Calculated properties

| formula | space group | case | theory | remark | result | experiment |
|---|---|---|---|---|---|---|
| Ru2PtGa4 | I4/mmm | - | DFT-HSE06 | - | density of states within about 0.2 eV of the Fermi level 0.282 states/eV per atom; shear modulus (Hill average) 83.31 GPa; Young's modulus (Hill average) 217.0 GPa; elastic constant C11 281.1 GPa; elastic constant C12 127.2 GPa; elastic constant C13 136.1 GPa | - |
| VZn2Al intermetallic | C2/m | - | PBEsol+DMFT | - | theoretical band gap 0.00 eV | - |
| Sr2CN2F2 | P-3m1 | - | DFT-PBEsol | - | bulk modulus 67 GPa | - |
| kiddcreekite (Cu6SnWS8) | - | - | DFT-PBEsol | - | electron effective mass 0.13 electron masses | - |
| Sc3Bi2Se (scandium bismuth selenide) | Immm | - | PET-OMAD-S (machine-learned potential) | - | volume 24.0 Å³ per atom | - |
| BaRu2BP | I4mm | - | DFT-PBEsol | - | resistivity times mean free path, ρλ (in the basal plane) 28.70 10⁻¹⁶ Ω m²; resistivity times mean free path, ρλ (along c) 54.74 10⁻¹⁶ Ω m²; Poisson's ratio (Hill average) 0.266; longitudinal speed of sound in a polycrystal 4.875 km/s; transverse speed of sound in a polycrystal 2.752 km/s; elastic Debye temperature 346.3 K | - |
| WIr7 intermetallic | Fm-3m | - | DFT-HSE06 | without LO-TO splitting | highest zone-center phonon 203 cm⁻¹ | - |
| Pt2AgAu5 | I4/mmm | - | DFT (LDA) | - | density of states within about 0.4 eV of the Fermi level 0.438 states/eV per atom; energy of mixing from PtAg3 and PtAu3 in the Pm-3m structure -18.17 meV/atom | - |
| ZrAl2Si2 (zirconium aluminum silicide) | P-3m1 | - | DFT-HSE06 | - | theoretical band gap 0.00 eV | - |
| LaAuTe2 (lanthanum gold telluride) | C2/m | - | DFT-r2SCAN | without LO-TO splitting | highest zone-center phonon 183 cm⁻¹ | - |
| Na2HgS2 (sodium mercury sulfide) | I4/mmm | at the lattice parameters of Na2HgSe2 | DD-RSH-CAM | - | theoretical smallest direct gap 3.897 eV | - |
| CsCdZn3As3 (cesium cadmium zinc arsenide) | Pmm2 | - | DFT-HSE06 | - | theoretical smallest direct gap 0.710 eV | - |
| SrCu3Si2 (strontium copper silicide) | P6/mmm | - | SevenNet-0 (machine-learned potential) | - | lowest optical phonon at the zone centre (negative if imaginary) 80.65 cm⁻¹ | - |
| wurtzite cadmium telluride | - | +1% equibiaxial strain in (11-20) | DFT-r2SCAN | - | energy relative to the unstrained cell 1.349 meV/atom; mean in-plane stress, positive in tension 0.617 GPa | - |
| Ge3Si5 | P-43m | - | DFT-HSE06 | - | theoretical smallest direct gap 1.082 eV | - |
| RbKZnSn | P21/m | +3.6% biaxial strain in the (001) plane, other dimensions held | r2SCAN+D3(BJ)-ATM | - | energy relative to the unstrained cell 8.815 meV/atom; mean in-plane stress, positive in tension 0.982 GPa | - |
| cadmium gallate spinel | - | - | DFT-PBEsol | - | volume 11.5 Å³ per atom | - |
| Y2Zn6In intermetallic | P-3m1 | - | BEEF-vdW | - | theoretical band gap 0.00 eV | - |
| Sc3AuO6 (scandium gold oxide) | P-1 | - | DFT-HSE06 | - | theoretical band gap 3.47 eV | - |
| Zr4TiGa intermetallic | P4/mmm | - | DFT-PBEsol | - | volume 20.1 Å³ per atom | - |
| strontium orthovanadate | R-3m | -1.5% equibiaxial strain in (10-10) | DFT-r2SCAN | - | strain normal to the (10-10) plane 1.496 % | - |
| Ti2PdCu intermetallic | P4/mmm | at the lattice parameters of Sc2PdCu | DFT-HSE06 | - | theoretical band gap 0.00 eV | - |
| C54 TiSi2 | Fddd | - | DFT-PBEsol | - | density of states within about 0.2 eV of the Fermi level 0.369 states/eV per atom; Drude plasma energy (mean over directions) 5.155 eV; resistivity times mean free path, ρλ (mean over directions) 12.03 10⁻¹⁶ Ω m² | plasma energy 4.2 eV (optical) |
| WTaCu2 intermetallic | P-6m2 | - | TM | - | volume 14.5 Å³ per atom | - |
| germanium diphosphide | Pa-3 | - | DFT-HSE06 | - | volume 17.3 Å³ per atom | - |
| Mg2Zn2S3Te | Cmmm | - | DFT-r2SCAN | - | elastic Debye temperature 387.8 K | - |
| GaPbIO6 | P312 | - | DFT-PBEsol | - | elastic Debye temperature 359.7 K | - |
| Rb2K2BeAs2 (rubidium potassium beryllium arsenide) | R-3m | - | DFT-HSE06 | - | density 2.622 g/cm³; mean distance to the nearest neighbour 2.890 Å; lattice constant a 5.771 Å; lattice constant c 26.88 Å; mean distance from Rb to its 10 nearest neighbours 3.838 Å | - |
| Cu3Rh4Ge2 (copper rhodium germanide) | P-3m1 | - | r2SCAN+rVV10 | - | volume 12.9 Å³ per atom | - |
| Y3SbS2 | Immm | - | DFT-r2SCAN | without LO-TO splitting | highest zone-center phonon 267 cm⁻¹ | - |
| Na2BaSiSe4 | I-42m | - | SCAN | - | electron effective mass 0.44 electron masses | - |
| Ge2SiC | P-4m2 | at 12 GPa | DFT-r2SCAN | - | change in volume -8.338 % | - |